DFT results

[HSE06 on r2SCAN geometries] a-Ga-Zn-O (cation ratio Ga:Zn = 5:1), O atom (bonded to 2 Ga and 1 Zn; 2.51 Å from the defect) at an O vacancy holding one H (charge +1; as H on metal; the missing O was bonded to 2 Ga and 1 Zn; nearest metals Ga at 1.6 Å, Zn at 2.3 Å, Ga at 2.8 Å, Ga at 2.8 Å and Ga at 3.2 Å) (remark: such values missed their lab check; a learned potential made the glass): ¹⁷O QCC (C_Q) = 5.76 MHz
[r²SCAN] amorphous 1:4:1 indium-gallium-zinc oxide, O atom (bonded to 1 In, 1 Ga and 1 Zn; 3.74 Å from the defect) at an O vacancy (charge 0; the missing O was bonded to 1 In and 2 Ga; nearest metals Ga at 1.3 Å, In at 1.9 Å, Ga at 2.0 Å, Zn at 3.3 Å and Ga at 3.4 Å) (remark: such values missed their lab check; a learned potential made the glass): ¹⁷O QCC (C_Q) = 5.44 MHz, electric-field-gradient (EFG) asymmetry η = 0.66
[r2SCAN with semicore states] a-In-Ga-O (cation ratio In:Ga = 1:2), O atom (bonded to 1 In and 2 Ga at 1.86 to 2.20 Å), pristine structure from quench run 5 (remark: such values missed their lab check; a learned potential made the glass): ¹⁷O QCC (C_Q) = 4.07 MHz
[r²SCAN] a-Ga-Zn-O (cation ratio Ga:Zn = 1:5), O atom (bonded to 1 Ga and 2 Zn; 3.84 Å from the defect) at interstitial H (charge -1; as H on metal; nearest metals Zn at 1.7 Å, Zn at 1.8 Å, Zn at 2.8 Å, Zn at 3.3 Å and Zn at 3.4 Å) (remark: such values missed their lab check; a learned potential made the glass; usually not the lowest form at this charge): ¹⁷O QCC (C_Q) = 5.14 MHz, electric-field-gradient (EFG) asymmetry η = 0.46